DFT results

Task: estimate the r²SCAN+rVV10 result for rubidium indium actinium bromide (RbIn2AcBr6) (space group R3).
Answer: n(Rb 4p) per atom summed over filled states 6.0, band center ε_4p − E_VBM of occupied Rb states -10.09 eV, n(In 5s) per atom summed over filled states 1.9, band center ε_5s − E_VBM of occupied In states -2.15 eV, n(In 5p) per atom summed over filled states 0.8 and n(Ac 6d) per atom summed over filled states 1.6

Task: estimate the r²SCAN+rVV10 result for cesium rubidium potassium chloride (Cs2Rb3KCl6) (space group C2/m).
Answer: n(Cl 3p) per atom summed over filled states 5.8 and band center ε_3p − E_VBM of occupied Cl states -0.32 eV

Q: What does DFT-r2SCAN give for V6NiPt (space group Pm-3)?
A: The n(V 3d) per atom summed over filled states is 4.0, the occupied V 3d band center relative to the Fermi level is -1.81 eV, the n(Ni 3d) per atom summed over filled states is 8.7, the occupied Ni 3d band center relative to the Fermi level is -2.60 eV, the n(Pt 5d) per atom summed over filled states is 8.7 and the occupied Pt 5d band center relative to the Fermi level is -5.07 eV.

Q: What does r²SCAN+U give for potassium sodium cobalt oxide (K2Na4Co2O5) (space group P42/mnm)?
A: The n(K 3p) per atom summed over filled states is 5.9, the band center ε_3p − E_VBM of occupied K states is -14.02 eV, the n(Co 3d) per atom summed over filled states is 7.2, the band center ε_3d − E_VBM of occupied Co states is -2.98 eV, the n(O 2p) per atom summed over filled states is 5.3 and the band center ε_2p − E_VBM of occupied O states is -2.30 eV.

Q: What does r²SCAN+U give for strontium plutonium chloride (Sr2PuCl8) (space group C2/m)?
A: The n(Pu 6d) per atom summed over filled states is 2.2, the n(Pu 5f) per atom summed over filled states is 4.8, the band center ε_5f − E_VBM of occupied Pu states is -1.80 eV, the n(Cl 3p) per atom summed over filled states is 5.5 and the band center ε_3p − E_VBM of occupied Cl states is -1.37 eV.

Task: estimate the DFT-r2SCAN result for intermetallic Au8In (space group I4/mmm).
Answer: n(Au 5d) per atom summed over filled states 9.7, occupied Au 5d band center relative to the Fermi level -4.49 eV, n(In 5s) per atom summed over filled states 1.3, occupied In 5s band center relative to the Fermi level -6.36 eV, n(In 5p) per atom summed over filled states 2.4 and occupied In 5p band center relative to the Fermi level -4.46 eV

Task: estimate the DFT-r2SCAN result for Hf4Mn (space group I4/m).
Answer: n(Hf 5d) per atom summed over filled states 3.1, occupied Hf 5d band center relative to the Fermi level -1.77 eV, n(Mn 3d) per atom summed over filled states 6.0 and occupied Mn 3d band center relative to the Fermi level -1.40 eV

Task: estimate the DFT-r2SCAN result for Rb3(AsF6)Cl2 (space group C2/m).
Answer: n(Cl 3p) per atom summed over filled states 5.8, band center ε_3p − E_VBM of occupied Cl states -0.41 eV, n(F 2p) per atom summed over filled states 5.6 and band center ε_2p − E_VBM of occupied F states -4.33 eV

Task: estimate the r²SCAN+U result for lead indium chromium fluoride (PbInCrF6) (space group P-31c).
Answer: n(Pb 6s) per atom summed over filled states 1.9, band center ε_6s − E_VBM of occupied Pb states -6.62 eV, n(Pb 6p) per atom summed over filled states 0.7, band center ε_6p − E_VBM of occupied Pb states -5.24 eV, n(In 5s) per atom summed over filled states 1.8 and band center ε_5s − E_VBM of occupied In states -1.33 eV

Task: estimate the DFT-r2SCAN result for rhodium zinc germanide (Rh2Zn2Ge) (space group P4/mbm).
Answer: n(Ge 4p) per atom summed over filled states 2.9 and occupied Ge 4p band center relative to the Fermi level -4.50 eV

Task: estimate the DFT-r2SCAN result for intermetallic Y2ScPd (space group P4/mmm).
Answer: n(Y 4d) per atom summed over filled states 2.1, occupied Y 4d band center relative to the Fermi level -1.62 eV, n(Sc 3d) per atom summed over filled states 1.7, occupied Sc 3d band center relative to the Fermi level -0.81 eV, n(Pd 4d) per atom summed over filled states 9.3 and occupied Pd 4d band center relative to the Fermi level -3.45 eV

Q: What does DFT-r2SCAN give for lanthanum iron silicide (LaFeSi2) (space group R-3m)?
A: The n(Si 3p) per atom summed over filled states is 2.9 and the occupied Si 3p band center relative to the Fermi level is -3.59 eV.

Task: estimate the r²SCAN+U result for copper manganese chromium oxide (Cu2MnCr3O8) (space group R-3m).
Answer: n(O 2p) per atom summed over filled states 5.0 and occupied O 2p band center relative to the Fermi level -4.68 eV

Task: estimate the DFT-r2SCAN result for barium silver titanium oxide (Ba4AgTi3O12) (space group Im-3m).
Answer: n(O 2p) per atom summed over filled states 5.1 and occupied O 2p band center relative to the Fermi level -2.07 eV

Task: estimate the r²SCAN+U result for indium plutonium oxide (In2PuO6) (space group P42/mnm).
Answer: n(Pu 5f) per atom summed over filled states 4.7, band center ε_5f − E_VBM of occupied Pu states -1.79 eV, n(O 2p) per atom summed over filled states 4.7 and band center ε_2p − E_VBM of occupied O states -2.33 eV

Task: estimate the DFT-r2SCAN result for TaNb2Au (space group P4mm).
Answer: n(Ta 5d) per atom summed over filled states 3.9, occupied Ta 5d band center relative to the Fermi level -2.16 eV, n(Nb 4d) per atom summed over filled states 4.3, occupied Nb 4d band center relative to the Fermi level -1.95 eV, n(Au 5d) per atom summed over filled states 9.5 and occupied Au 5d band center relative to the Fermi level -5.44 eV